First-principles data

Ti2GeO6 in No. 5
functional: an optimally tuned hybrid (PBE-based, with a spin-orbit correction)
calculated excess of the least direct gap over the band gap, by the optimally tuned hybrid: 0.04 eV